Simulation summary

Compound, Method, Result
P63/mmc LaSeF(10-12) on I-42d AgGaSe2(110), r²SCAN+rVV10 with HSE06 band edges, valence band offset ΔE_v (positive if lower in AgGaSe2) -0.715 eV; conduction band offset ΔE_c (positive if lower in AgGaSe2) 0.345 eV
R-3 NaBiO3(0001) on P42/mnm NiF2(101), r²SCAN+rVV10 with HSE06 band edges, valence band offset ΔE_v (positive if lower in NiF2) 1.57 eV; conduction band offset ΔE_c (positive if lower in NiF2) -1.78 eV
zircon-type CaCrO4(101) deposited on apatite Ca5P3O12F(10-11), r²SCAN+rVV10 with HSE06 band edges, valence band offset ΔE_v (positive if lower in Ca5P3O12F) -0.411 eV; conduction band offset ΔE_c (positive if lower in Ca5P3O12F) -4.40 eV
tetragonal PbTiO3(210) deposited on tetragonal Cu2CdSiTe4(001), r²SCAN+rVV10 with HSE06 band edges, valence band offset ΔE_v (positive if lower in Cu2CdSiTe4) -1.51 eV; conduction band offset ΔE_c (positive if lower in Cu2CdSiTe4) 0.204 eV